Computed values

r²SCAN gives LaPtSn2 [Immm] an average La Bader charge of 1.52 e, an average Pt Bader charge of -1.46 e and an average Sn Bader charge of -0.03 e.

r2SCAN+U gives orthorhombic CrTa2O5N [Pmn21] an enthalpy of formation of -2.62 eV atom⁻¹.

r²SCAN gives orthorhombic La6RuZn2 [Amm2] a magnitude of C_Q(Zn) of 11.3 MHz and a Zn NQR frequency ν_NQR (highest line) of 3.24 MHz.

r²SCAN gives orthorhombic Y3Cu8Zn3 [Immm] a density of states at the Fermi energy of 0.49 per eV per atom.

r²SCAN gives rhombohedral MgCu6Al8 [R-3] a real part of the relative permittivity at 633 nm of 8.7 and an imaginary relative permittivity (2nk) at 633 nm of 27.

r²SCAN predicts that tetragonal LaPd7Bi2 [I4/mmm] has a density of states at the Fermi level with spin-orbit coupling of 0.35 per eV per atom.

r2SCAN+rVV10 gives tetragonal YCu2Sb2O4Se2 [I4/mmm] a C11 of 166 GPa, a C12 of 84.9 GPa, a C13 of 35.6 GPa, a C33 of 99.8 GPa, a C44 of 37.6 GPa and a C66 of 81.0 GPa.

r²SCAN predicts that tetragonal MgNb4Pt5 [P4/mmm] has a mean atoms-in-molecules (AIM) basin volume for Mg of 5.2 Å^3, a mean atoms-in-molecules (AIM) basin volume for Nb of 13.2 Å^3 and a mean atoms-in-molecules (AIM) basin volume for Pt of 20.4 Å^3.

r²SCAN gives Ti6CuC4 [Cmcm] a shortest Ti–C distance of 2.08 Å and a shortest Ti–Cu distance of 2.48 Å.

r²SCAN predicts that tetragonal Ca2Ag3Al4Sn [P-4m2] has a shortest Ag–Al distance of 2.52 Å, a shortest Al–Sn distance of 2.75 Å and a shortest Ca–Ag distance of 3.29 Å.

r2SCAN+rVV10 predicts that triclinic NH4InBr3 [P-1] has a per-atom electron population of the occupied In(5p) states of 0.8, a DOS-weighted average of E − E_VBM over occupied In 5p states of -3.11 eV, a per-atom electron population of the occupied Br(4p) states of 5.4 and a DOS-weighted average of E − E_VBM over occupied Br 4p states of -2.22 eV.

r²SCAN predicts that monoclinic Li3PdNp2S6 [C2/m] has an energy separation to the next valence band of the same spin of 0.00 eV.

r²SCAN gives orthorhombic Ti3Rh4Si [Pmma] a shortest Ti–Rh distance of 2.59 Å and a shortest Rh–Si distance of 2.63 Å.

r²SCAN predicts that Sc5HfAu6 [Immm] has a real part of the relative permittivity at 633 nm of -2.1 and an imaginary relative permittivity (2nk) at 633 nm of 7.9.

r²SCAN predicts that AmZnPO [R-3m] has a shortest Am–O distance of 2.34 Å and a shortest Zn–P distance of 2.38 Å.

r²SCAN gives hexagonal AmTa4O11 [P6322] a per-atom electron population of the occupied Am(6d) states of 0.9, an occupied Am 6d band centre relative to E_F of -6.68 eV, a per-atom electron population of the occupied Am(5f) states of 6.7, an occupied Am 5f band centre relative to E_F of -0.47 eV, a per-atom electron population of the occupied Ta(5d) states of 2.3 and an occupied Ta 5d band centre relative to E_F of -7.62 eV.

r2SCAN+rVV10 predicts that tetragonal La4SnSb2Te [I-4m2] has a Te-5s N(E_F) per eV per Te atom of 0.00 and a Te-5p N(E_F) per eV per Te atom of 0.016.

r²SCAN gives monoclinic Sc6In3Ga [P21/m] a shortest Sc–Ga distance of 2.77 Å, a shortest Sc–In distance of 2.93 Å and a nearest-neighbour Sc–Sc distance of 3.13 Å.

r2SCAN+rVV10 gives orthorhombic CsAg2Br2Cl [Cmcm] a calculated VBM–CBM gap of 2.65 eV.

r2SCAN+rVV10 predicts that monoclinic MnVS4 [C2/m] has a reflectivity at 450 nm of 36 %, a reflectivity at 550 nm of 38 %, a reflectivity at 633 nm of 39 % and a reflectivity at 650 nm of 39 %.

r2SCAN+rVV10 predicts that C18H14CuN8O8S2 [P-1] has a total magnetic moment per atom of 0.02 μB per atom.

r2SCAN+rVV10 predicts that LaTe3 [Cmcm] has a real part of the relative permittivity at 633 nm of -2.0 and an imaginary relative permittivity (2nk) at 633 nm of 2.5.

r2SCAN+U gives monoclinic Na2NiMn2O6 [C2/m] an effective electron mass at 13° to the [10−1] direction of 2.4 mₑ, a conduction-band effective mass along b of 2.6 mₑ and an effective electron mass at 6° to the [101] direction of 5.0 mₑ.

r²SCAN predicts that monoclinic Li2CdUSe4 [P2/m] has a magnetic moment at the U site of 2.00 μB.

r²SCAN gives orthorhombic Y11Pd4Al9 [Cmmm] a worst-axis resistivity scaling figure of merit ρ_0 × λ of 68.3 ×10⁻¹⁶ Ω m².

r²SCAN predicts that rhombohedral Ba2ZrW2N6 [R-3m] has an ab-plane hole mass of 0.85 mₑ and a hole effective mass along [001] of 4.5 mₑ.

r²SCAN predicts that monoclinic Ba2CuZnSb2F14 [C2/c] has a bandgap pressure coefficient α_P of -93.6 meV/GPa, a calculated derivative of the band gap with respect to ln V of 3.11 eV, a calculated direct-gap volume deformation potential a_V of 3.11 eV, a logarithmic derivative of the magnetic moment with respect to volume of 0.07 and a modulus of hydrostatic compression of 33.2 GPa.

HSE gives monoclinic CsCuTeBr6 [C2] a calculated VBM–CBM gap of 2.21 eV.

r2SCAN+U gives MnTa3(PO4)6 [P1] a Pugh's ratio B/G of 2.32, a v_l of 4.91 km s⁻¹, a transverse wave speed c_T of 2.57 km s⁻¹, an average elastic wave velocity v_m of 2.88 km s⁻¹, a Debye temperature θ_D of 355 K and a minimal lattice thermal conductivity (k_min) of 0.96 W/(m K).

r2SCAN+U predicts that Li4NiSi2O7 [P1] has a distance to the convex hull of 45 meV per atom and a crystal density of 3.05 g/cm^3.

r²SCAN predicts that V2RhAl2 [I4/mmm] has an interband contribution to ε_2 at 0.5 eV of 39, an interband contribution to ε_2 at 0.75 eV of 32, an interband contribution to ε_2 at 1 eV of 22, an interband contribution to ε_2 at 1.25 eV of 18, an interband contribution to ε_2 at 1.5 eV of 17 and an interband contribution to ε_2 at 2 eV of 19.

r²SCAN predicts that trigonal HfNiAuAl [P-3m1] has a real part of the relative permittivity at 633 nm of 7.5 and an imaginary relative permittivity (2nk) at 633 nm of 15.